Computed values

| Compound | Case | Theory | Remark | Result |
|---|---|---|---|---|
| dissociation of adsorbed NHN into adsorbed N2 and H on the Hf/N-terminated HfN(100) surface | - | harmonic transition-state theory on rev-vdW-DF2 | this method missed its lab check on barriers; the program warned about an electronic state | log10 of the forward rate constant in s⁻¹ (200 °C) 5.3; log10 of the forward rate constant in s⁻¹ (300 °C) 6.6; log10 of the forward rate constant in s⁻¹ (400 °C) 7.6; log10 of the backward rate constant in s⁻¹ (300 °C, per site at unit coverages) 1.5 |
| reaction (Cp)* → cyclo[CCHCHCHCH]* + H* on Al-terminated θ-CuAl2(001) | - | harmonic transition-state theory on rev-vdW-DF2 | this method missed its lab check on barriers; a much lower path may exist | log10 of the forward rate constant in s⁻¹ (200 °C) -0.6; log10 of the forward rate constant in s⁻¹ (300 °C) 1.6; log10 of the forward rate constant in s⁻¹ (400 °C) 3.1; log10 of the backward rate constant in s⁻¹ (300 °C, per site at unit coverages) 1.2 |
| dissociation of adsorbed CHCH2OH into adsorbed CCH2OH and H on Ru(0001) | - | harmonic transition-state theory on optB88-vdW//rev-vdW-DF2 | the same calculation in rev-vdW-DF2 missed its lab check on barriers | log10 of the forward rate constant in s⁻¹ (200 °C) 12.0; log10 of the forward rate constant in s⁻¹ (300 °C) 12.3; log10 of the forward rate constant in s⁻¹ (400 °C) 12.5; log10 of the backward rate constant in s⁻¹ (300 °C, per site at unit coverages) 7.7 |
| surface reaction TiF4(ads) + AlH2(ads) → AlH2F(ads) + TiF3(ads) on Al-terminated Al3Ti(110) | - | harmonic transition-state theory on rev-vdW-DF2 | this method missed its lab check on barriers; the saddle has no imaginary mode on a rigid slab | log10 of the forward rate constant in s⁻¹ (200 °C, per site at unit coverages) 6.9; log10 of the forward rate constant in s⁻¹ (300 °C, per site at unit coverages) 7.9; log10 of the forward rate constant in s⁻¹ (400 °C, per site at unit coverages) 8.7; log10 of the backward rate constant in s⁻¹ (300 °C, per site at unit coverages) 11.5 |
| reaction CH2NC(a) → CHNC(a) + H(a) on δ-Ni2Si(100), Ni termination, b < a < c axis convention | - | harmonic transition-state theory on rev-vdW-DF2 | this method missed its lab check on barriers | log10 of the forward rate constant in s⁻¹ (200 °C) 6.0; log10 of the forward rate constant in s⁻¹ (300 °C) 7.2; log10 of the forward rate constant in s⁻¹ (400 °C) 8.0; log10 of the backward rate constant in s⁻¹ (300 °C, per site at unit coverages) 10.4 |
| reaction Mo((CH3)3CNH)N* → MoN* + (CH3)3CNH* on Mo/N-terminated β-Mo2N(001) | - | harmonic transition-state theory on r2SCAN+rVV10//rev-vdW-DF2 | the same calculation in rev-vdW-DF2 missed its lab check on barriers; no saddle, as the path falls straight to the products | log10 of the forward rate constant in s⁻¹ (200 °C) 1.9; log10 of the forward rate constant in s⁻¹ (300 °C) 3.7; log10 of the forward rate constant in s⁻¹ (400 °C) 4.9; log10 of the backward rate constant in s⁻¹ (300 °C, per site at unit coverages) 10.3 |
| CHCCHCHCC* → CHCCH* + CHCC* on Si-terminated PtSi(011) (b < a < c) | - | harmonic transition-state theory on r2SCAN+rVV10//rev-vdW-DF2 | the same calculation in rev-vdW-DF2 missed its lab check on barriers | log10 of the forward rate constant in s⁻¹ (200 °C) -10.7; log10 of the forward rate constant in s⁻¹ (300 °C) -6.5; log10 of the forward rate constant in s⁻¹ (400 °C) -3.6; log10 of the backward rate constant in s⁻¹ (300 °C, per site at unit coverages) -1.4 |
| dissociation of adsorbed C2H4 into adsorbed CH2CH and H on the Co/Si-terminated CoSi(100) surface | - | harmonic transition-state theory on rev-vdW-DF2 | this method missed its lab check on barriers | log10 of the forward rate constant in s⁻¹ (200 °C) 1.5; log10 of the forward rate constant in s⁻¹ (300 °C) 3.4; log10 of the forward rate constant in s⁻¹ (400 °C) 4.6; log10 of the backward rate constant in s⁻¹ (300 °C, per site at unit coverages) 4.5; log10 of the reaction probability per collision from the gas (300 °C) -1.9 |
| AlCl* + * → Al* + Cl* on Cu(111), with * a surface site | - | harmonic transition-state theory on r2SCAN+rVV10//rev-vdW-DF2 | the same calculation in rev-vdW-DF2 missed its lab check on barriers | log10 of the forward rate constant in s⁻¹ (200 °C) 2.2; log10 of the forward rate constant in s⁻¹ (300 °C) 4.1; log10 of the forward rate constant in s⁻¹ (400 °C) 5.3; log10 of the backward rate constant in s⁻¹ (300 °C, per site at unit coverages) 11.4; log10 of the reaction probability per collision from the gas (300 °C) 0.0 |
| reaction Rh(acac)(CO)2* → Rh(acac)(CO)* + CO* on Rh(111) precovered with 6.4 CH3 per nm² | 1.57 nm² cell, acac: acetylacetonate | harmonic transition-state theory on rev-vdW-DF2 | this method missed its lab check on clean surfaces' barriers; may be too fast, as any rise to the separated fragments isn't counted | log10 of the forward rate constant in s⁻¹ (200 °C) 11.0; log10 of the forward rate constant in s⁻¹ (300 °C) 11.3; log10 of the forward rate constant in s⁻¹ (400 °C) 11.6; log10 of the reaction probability per collision from the gas (300 °C, if the layer doesn't block it) 0.0 |
| dissociation of adsorbed CH3CH2CO into adsorbed CH3CHCO and H on Co(0001) | - | harmonic transition-state theory on r2SCAN+rVV10//rev-vdW-DF2 | the same calculation in rev-vdW-DF2 missed its lab check on barriers | log10 of the forward rate constant in s⁻¹ (200 °C) 6.4; log10 of the forward rate constant in s⁻¹ (300 °C) 7.5; log10 of the forward rate constant in s⁻¹ (400 °C) 8.3; log10 of the backward rate constant in s⁻¹ (300 °C, per site at unit coverages) 7.4 |
| reaction of adsorbed IrF6 with adsorbed AlH3 to form adsorbed IrF5 and AlH3F on Ir(111) | - | harmonic transition-state theory on optB88-vdW//rev-vdW-DF2 | the same calculation in rev-vdW-DF2 missed its lab check on barriers; a bond is so stretched that an adsorbate may be little more than its pieces; the barrier may be far too high, as the path may not begin at the reactant's lowest pose | log10 of the forward rate constant in s⁻¹ (200 °C, per site at unit coverages) 7.6; log10 of the forward rate constant in s⁻¹ (300 °C, per site at unit coverages) 8.4; log10 of the forward rate constant in s⁻¹ (400 °C, per site at unit coverages) 9.0; log10 of the backward rate constant in s⁻¹ (300 °C, per site at unit coverages) -18.0 |
| the reaction MoH2Cp2* → MoHCp2* + H* on Mo(111) | - | harmonic transition-state theory on r2SCAN+rVV10//rev-vdW-DF2 | the same calculation in rev-vdW-DF2 missed its lab check on barriers; it probably has a faster way to split | log10 of the forward rate constant in s⁻¹ (200 °C) 12.5; log10 of the forward rate constant in s⁻¹ (300 °C) 12.6; log10 of the forward rate constant in s⁻¹ (400 °C) 12.7; log10 of the backward rate constant in s⁻¹ (300 °C, per site at unit coverages) -2.4; log10 of the reaction probability per collision from the gas (300 °C) 0.0 |
| reaction Mo(cyclo[CCHCHCHCH])(Cp)* → Mo(Cp)* + cyclo[CCHCHCHCH]* on Si-terminated tetragonal MoSi2(112) | - | harmonic transition-state theory on optB88-vdW//rev-vdW-DF2 | the same calculation in rev-vdW-DF2 missed its lab check on barriers | log10 of the forward rate constant in s⁻¹ (200 °C) 9.2; log10 of the forward rate constant in s⁻¹ (300 °C) 10.1; log10 of the forward rate constant in s⁻¹ (400 °C) 10.6; log10 of the backward rate constant in s⁻¹ (300 °C, per site at unit coverages) 1.2 |
| reaction Ni(Cp)* + H* → Ni* + CpH* on Al/Ni-terminated NiAl(110) | - | harmonic transition-state theory on rev-vdW-DF2 | this method missed its lab check on barriers; the saddle is only one stage's, and another may be higher; DFT didn't follow the whole path | log10 of the forward rate constant in s⁻¹ (200 °C, per site at unit coverages) -15.5; log10 of the forward rate constant in s⁻¹ (300 °C, per site at unit coverages) -10.7; log10 of the forward rate constant in s⁻¹ (400 °C, per site at unit coverages) -7.3; log10 of the backward rate constant in s⁻¹ (300 °C, per site at unit coverages) 5.3 |
| the reaction Al(CH3)* → Al* + CH3* on Ni(111) | - | harmonic transition-state theory on r2SCAN+rVV10//rev-vdW-DF2 | the same calculation in rev-vdW-DF2 missed its lab check on barriers | log10 of the forward rate constant in s⁻¹ (200 °C) -1.9; log10 of the forward rate constant in s⁻¹ (300 °C) 0.5; log10 of the forward rate constant in s⁻¹ (400 °C) 2.2; log10 of the backward rate constant in s⁻¹ (300 °C, per site at unit coverages) 6.7 |
| reaction Ru(C6H6)(chd)* → Ru(cyclo[CCHCHCHCHCH])(chd)* + H* on Ru/Si-terminated CsCl-type RuSi(110) | chd: 1,3-cyclohexadiene | harmonic transition-state theory on rev-vdW-DF2 | this method missed its lab check on barriers; the barrier may be too low, as DFT didn't follow the whole path | log10 of the forward rate constant in s⁻¹ (200 °C) 8.1; log10 of the forward rate constant in s⁻¹ (300 °C) 8.9; log10 of the forward rate constant in s⁻¹ (400 °C) 9.4; log10 of the backward rate constant in s⁻¹ (300 °C, per site at unit coverages) -3.4; log10 of the reaction probability per collision from the gas (300 °C) -1.7 |
| reaction Zr(N(CH3)2)* → Zr(CH3NCH2)* + H* on Si-terminated ZrSi2(021) (axes c < a < b) | - | harmonic transition-state theory on r2SCAN+rVV10//rev-vdW-DF2 | the same calculation in rev-vdW-DF2 missed its lab check on barriers; the barrier may be too low, as DFT didn't follow the whole path | log10 of the forward rate constant in s⁻¹ (200 °C) 3.1; log10 of the forward rate constant in s⁻¹ (300 °C) 4.7; log10 of the forward rate constant in s⁻¹ (400 °C) 5.8; log10 of the backward rate constant in s⁻¹ (300 °C, per site at unit coverages) 6.5 |
| elementary step SiHCl* + * → SiCl* + H* on tetragonal WSi2(112) with Si termination | - | harmonic transition-state theory on r2SCAN+rVV10//rev-vdW-DF2 | the same calculation in rev-vdW-DF2 missed its lab check on barriers; the barrier may be too low, as DFT didn't follow the whole path | log10 of the forward rate constant in s⁻¹ (200 °C) 6.1; log10 of the forward rate constant in s⁻¹ (300 °C) 7.2; log10 of the forward rate constant in s⁻¹ (400 °C) 8.1; log10 of the backward rate constant in s⁻¹ (300 °C, per site at unit coverages) 5.5 |
| reaction Al(C2H5)2(Cp)* → Al(C2H5)2* + (Cp)* on Al-terminated Al3Ta(110) | - | harmonic transition-state theory on r2SCAN+rVV10//rev-vdW-DF2 | the same calculation in rev-vdW-DF2 missed its lab check on barriers | log10 of the forward rate constant in s⁻¹ (200 °C) 10.8; log10 of the forward rate constant in s⁻¹ (300 °C) 11.2; log10 of the forward rate constant in s⁻¹ (400 °C) 11.4; log10 of the backward rate constant in s⁻¹ (300 °C, per site at unit coverages) 4.2; log10 of the reaction probability per collision from the gas (300 °C) -0.1 |
| cleavage of chlorine from surface-bound SiCl2N(CH3)2, with SiClN(CH3)2 and Cl both staying adsorbed, on NbSi2(10-12) terminated by silicon | - | harmonic transition-state theory on optB88-vdW//rev-vdW-DF2 | the same calculation in rev-vdW-DF2 missed its lab check on barriers | log10 of the forward rate constant in s⁻¹ (200 °C) 7.1; log10 of the forward rate constant in s⁻¹ (300 °C) 8.1; log10 of the forward rate constant in s⁻¹ (400 °C) 8.9; log10 of the backward rate constant in s⁻¹ (300 °C, per site at unit coverages) 6.1 |
| the reaction TiBr4* → TiBr3* + Br* on Al-terminated γ-TiAl(110) | - | harmonic transition-state theory on RPBE//rev-vdW-DF2 | - | log10 of the forward rate constant in s⁻¹ (200 °C) 9.9; log10 of the forward rate constant in s⁻¹ (300 °C) 10.5; log10 of the forward rate constant in s⁻¹ (400 °C) 10.9; log10 of the reaction probability per collision from the gas (300 °C) 0.0 |
| dissociation of adsorbed C2H5 into adsorbed C2H4 and H on the Al/Sc-terminated Al3Sc(111) surface | - | harmonic transition-state theory on r2SCAN+rVV10//rev-vdW-DF2 | the same calculation in rev-vdW-DF2 missed its lab check on barriers | log10 of the forward rate constant in s⁻¹ (200 °C) 5.2; log10 of the forward rate constant in s⁻¹ (300 °C) 6.7; log10 of the forward rate constant in s⁻¹ (400 °C) 7.8; log10 of the backward rate constant in s⁻¹ (300 °C, per site at unit coverages) 5.5 |
| SiCl4* dissociation to SiCl3* + Cl* on Si-terminated RhSi(011), a MnP-type structure indexed with b < a < c | - | harmonic transition-state theory on r2SCAN+rVV10//rev-vdW-DF2 | the same calculation in rev-vdW-DF2 missed its lab check on barriers | log10 of the forward rate constant in s⁻¹ (200 °C) 1.8; log10 of the forward rate constant in s⁻¹ (300 °C) 3.7; log10 of the forward rate constant in s⁻¹ (400 °C) 5.0; log10 of the backward rate constant in s⁻¹ (300 °C, per site at unit coverages) -8.7; log10 of the reaction probability per collision from the gas (300 °C) -8.0 |
| Ti(NH3)Br(ad) → Ti(HBr)(NH2)(ad) on TiN(100) (N/Ti-terminated) | - | harmonic transition-state theory on optB88-vdW//rev-vdW-DF2 | the same calculation in rev-vdW-DF2 missed its lab check on barriers; a lower path, on which other bonds change too, may exist | log10 of the forward rate constant in s⁻¹ (200 °C) -11.7; log10 of the forward rate constant in s⁻¹ (300 °C) -7.4; log10 of the forward rate constant in s⁻¹ (400 °C) -4.4; log10 of the backward rate constant in s⁻¹ (300 °C) 3.8 |
| reaction between surface-bound TaF5 and one hydrogen adatom to give TaF4 and HF, both adsorbed, on the N-terminated (10-11) face of epsilon-phase TaN | - | harmonic transition-state theory on rev-vdW-DF2 | this method missed its lab check on barriers; a lower path, on which other bonds change too, may exist; only an estimate, as no saddle converged; a reactant or product has no intact minimum | log10 of the forward rate constant in s⁻¹ (200 °C, per site at unit coverages) -17.4; log10 of the forward rate constant in s⁻¹ (300 °C, per site at unit coverages) -12.0; log10 of the forward rate constant in s⁻¹ (400 °C, per site at unit coverages) -8.2 |
| reaction MoH2Cp2* → MoHCp2* + H* on Si-terminated Mo3Si(110) | - | harmonic transition-state theory on rev-vdW-DF2 | this method missed its lab check on barriers | log10 of the forward rate constant in s⁻¹ (200 °C) 9.8; log10 of the forward rate constant in s⁻¹ (300 °C) 10.5; log10 of the forward rate constant in s⁻¹ (400 °C) 11.1; log10 of the backward rate constant in s⁻¹ (300 °C, per site at unit coverages) 10.3; log10 of the reaction probability per collision from the gas (300 °C) 0.0 |
| the reaction SiH2I* → SiHI* + H* on Si-terminated NiSi2(111) | - | harmonic transition-state theory on r2SCAN+rVV10//rev-vdW-DF2 | the same calculation in rev-vdW-DF2 missed its lab check on barriers | log10 of the forward rate constant in s⁻¹ (200 °C) 4.6; log10 of the forward rate constant in s⁻¹ (300 °C) 5.9; log10 of the forward rate constant in s⁻¹ (400 °C) 6.8; log10 of the backward rate constant in s⁻¹ (300 °C, per site at unit coverages) 6.3 |